Computed values

Compound	System	Theory	Remark	Desorption energy (E_des) of the etch product [eV]
fluorinated monoclinic HfO2(-111), with 18.3 F per nm²	reaction Hf(OCH3)* + 3 F* → Hf vacancy + HfF3(OCH3)(g) at a top Hf atom (originally bonded to 6 F; already out on the surface, 6.3 Å from its lattice site), in a rebuilt form of the surface, 1.31 nm² cell	ωB97M-V//r2SCAN+rVV10	not checked against measurements; includes a rearrangement of the surface; the surface has many rebuilt forms, and lower ones may exist; the surface is metastable, as it has a lower form	2.87